crystal	space group	method	remark	mh* (harmonic average over directions) [m_0]
SrPdF6	R-3	DFT-PBEsol	doubtful	3.964